Computed values

Measurements on Co (Fm-3m) find a = 3.545 Å (α (fcc), above 422 °C) and a density of 8.8 g/cm³ (fcc, 298 K). Within PBEsol, fcc cobalt is found to have a unit-cell edge length a of 3.461 Å, a ρ of 9.445 g/cm3, an average nearest-neighbor distance of 2.447 Å and a minimum atomic pair distance r_min of 2.447 Å.